Compound, System, Functional, avg. bond length (stretching bonds) [Å]
α-cristobalite SiO2(101) with 4.9 single silanols per nm², "band of the antisymmetric Hf-O stretch of OH bonded to Hf (one mode per cell) at the reacting site before the step Hf-O-H* + Zr(NMe2)4 → Hf-O-Zr(NMe2)3* + HNMe2 (earlier: HfCl4 binds at O-H and loses Cl as HCl, then H2O replaces the grafted group's Cl with OH, releasing HCl (three times)), 1.6 nm² cell", rev-vdW-DF2, 2.038